Q: What does Stillinger-Weber (force field) give for ordered Cd$_{0.25}$Zn$_{0.75}$S$_{0.25}$Se$_{0.75}$ in R3m (+1% uniaxial strain parallel to [1-100])?
A: The energy difference ΔE with respect to the unstrained lattice is 0.664 meV per atom and the uniaxial tensile stress (negative in compression) is 0.925 GPa.

Task: estimate the PET-OMat-S (machine-learned potential) result for Ni2 Sr1 Ti1 Zn1 in Amm2 (-1% biaxial strain parallel to (001)).
Answer: energy difference ΔE with respect to the unstrained lattice 0.766 meV per atom and average in-plane normal stress (+ tensile, − compressive) -0.695 GPa

Q: What does PBEsol give for willemite-II Si$_{3}$N$_{4}$ in I-43d ((001) in-plane biaxial strain of +2%, no out-of-plane cell relaxation)?
A: The energy difference ΔE with respect to the unstrained lattice is 13.17 meV per atom and the average in-plane normal stress (+ tensile, − compressive) is 10.84 GPa.

Q: What does LDA give for baddeleyite (ZrO$_{2}$) (+0.75% biaxial strain parallel to (001))?
A: The energy difference ΔE with respect to the unstrained lattice is 1.700 meV per atom and the average in-plane normal stress (+ tensile, − compressive) is 3.152 GPa.